Calculated properties

r2SCAN run on AuSnSb [P3m1, no. 156] finished: lattice parameter a = 4.130 Å, c-axis length = 5.077 Å
optB86b-vdW run on Sn2Ge3STe4 [Cm, no. 8] finished: median energy of optical excitations = 1.689 eV
HISS run on (100)-oriented D022 MoNi3 surface, 5.3 Å film (remark: doubtful: it includes the strain energy of another functional's geometry) finished: surface energy = 2.9 J/m²
LDA run on zinc-blende BeS [F-43m, no. 216], beryllium-site rhodium, 1 in 27 (remark: doubtful) finished: total magnetic moment per cell = 0.152 μ_B, largest atomic spin magnetic moment = 0.077 μ_B
HSE06 run on (010)-oriented BeZnTe2 surface [Cm, no. 8], 8.2 Å film finished: electron affinity = 3.0 eV
optB88-vdW run on Rb2CN2 [C2/m, no. 12], neutral rubidium self-interstitial, 35-atom cell, from the pure elements (remark: doubtful: it includes the strain energy of another functional's geometry) finished: formation enthalpy = 3.1 eV
r2SCAN run on (110)-oriented RuCoGa2 surface [Fm-3m, no. 225], 6.2 Å film (remark: doubtful) finished: net magnetization = 0.3 μB/atom
PBEsol run on Li2YScSe4 [P2/m, no. 10], neutral lithium vacancy defect (site 1 of 2), 32-atom cell finished: calculated widest band gap in the vicinity of the Fermi level = 1.175 eV, calculated HOMO-LUMO gap = 0.000 eV
r2SCAN+rVV10 run on TaNb3C2 [Pmn21], (100) surface, 4.6 Å film finished: surface energy = 3.5 J/m²
HSE06 run on Ta2Rh2In, thin film exposing the (001) face, about 8 Å thick (on the ordered crystal's own axes), with V for the outermost Ta finished: electronic density of states near the Fermi level (within about 0.2 eV) = 0.502 states/eV per atom, spin polarization around the Fermi energy = 59.12 %, largest atomic spin magnetic moment = 2.143 μ_B
PBEsol run on Zr8Ga4CN3 [P-3m1, no. 164], neutral gallium vacancy defect (site 2 of 2), 48-atom cell, from the pure elements finished: formation enthalpy = 2.9 eV
r2SCAN run on (11-20)-oriented HfTa2MoC3 surface [R3m, no. 160], 7.8 Å film finished: nearest-neighbor distance averaged over all atoms = 2.107 Å, extent of the slab's atomic coordinates along the surface normal = 6.237 Å, shortest interatomic distance = 1.993 Å
r2SCAN run on (110)-oriented Fe5CoPt4 surface [Pmmm, no. 47], 6.5 Å film (remark: doubtful: this method may have relaxed the cell to another structure than the given one) finished: E_vac − E_F = 4.8 eV
r2SCAN run on BaAg2Sn2 [I4/mmm, no. 139], barium-site calcium, 1 in 5 finished: electronic density of states near the Fermi level (within about 0.4 eV) = 0.362 states/eV per atom
TASK run on CaY6Se8 [Fm-3m, no. 225] finished: electronic density of states near the Fermi level (within about 0.4 eV) = 0.231 states/eV per atom
PBEsol run on Mn2Pd3Ag5Au [Cm, no. 8] finished: ρ = 11.28 g/cm^3, nearest-neighbor distance averaged over all atoms = 2.768 Å, lattice parameter a = 8.862 Å, unit-cell parameter b = 3.955 Å, c-axis length = 10.18 Å, angle β between the conventional lattice vectors a and c = 105.9 °
r2SCAN+rVV10 run on RbNa4I5 [C2/m, no. 12] finished: formation energy from the elements = -1.7 eV atom⁻¹
HSE06 run on (110)-oriented MgZrIrAl surface [F-43m, no. 216], 4.5 Å film finished: electron affinity = 3.7 eV
N12 run on Hf6RhSn2 [P-62m, no. 189] finished: electronic density of states near the Fermi level (within about 0.4 eV) = 0.794 states/eV per atom
N12 run on Ta2RuCo5 [Cmmm, no. 65] finished: electronic density of states near the Fermi level (within about 0.4 eV) = 1.112 states/eV per atom
HISS run on (100)-oriented VW8 surface [I4/mmm, no. 139], 9.4 Å film finished: electronic density of states near the Fermi level (within about 0.2 eV) = 0.503 states/eV per atom
r2SCAN run on (001)-oriented TiSiGe surface [P2/c, no. 13], 4.2 Å film finished: electronic density of states near the Fermi level (within about 0.2 eV) = 0.461 states/eV per atom
r2SCAN run on Ti5Ge3 [Fmmm, no. 69], neutral hydrogen interstitial, 32-atom cell finished: max. displacement of host atoms = 0.050 Å
r2SCAN run on Sr3Pt7Zn2 [C2/m, no. 12], neutral platinum on the zinc site, 48-atom cell finished: electronic density of states near the Fermi level (within about 0.4 eV) = 0.455 states/eV per atom
HSE06 run on Hf6NO [R-3, no. 148] finished: calculated bandgap = 0.0 eV
PBEsol+DMFT run on Rh3S8 [R-3, no. 148] finished: calculated bandgap = 0.0 eV
PBEsol run on Ti6PdIn [Pm-3], Pt substituting for Pd, 1 in 4 finished: electronic density of states near the Fermi level (within about 0.4 eV) = 1.262 states/eV per atom
HISS+SOC run on half-Heusler LiZnAs [F-43m], (110) surface, 4.2 Å film finished: ionisation energy = 4.7 eV
PBEsol run on (11-20)-oriented RbMgSbBr6 surface [P312, no. 149], 10.6 Å film finished: surface energy = 0.2 J/m²
r2SCAN run on CsKNa2Te2 [P4mm, no. 99], tellurium-site arsenic (site 2 of 2), 1 in 8 finished: lattice parameter a = 5.163 Å, c-axis length = 8.479 Å, mean distance between the dopant and its 4 nearest neighbours = 3.078 Å, change in average atomic volume = -1.392 %
r2SCAN run on CuInW2O8 [P2, no. 3], oxygen-site nitrogen (site 3 of 4), 1 in 16 finished: lattice parameter a = 4.776 Å, unit-cell parameter b = 5.826 Å, c-axis length = 4.993 Å, average distance from the dopant site to its nearest neighbor = 1.769 Å, change in average atomic volume = -0.344 %
SOGGA run on SrAl2Te4 [Cccm, no. 66], tellurium-site antimony (site 2 of 2), 1 in 24 (remark: doubtful: the moment doesn't fit the electron count, so bands are partly filled on this k-mesh) finished: calculated widest band gap in the vicinity of the Fermi level = 1.017 eV, calculated HOMO-LUMO gap = 0.000 eV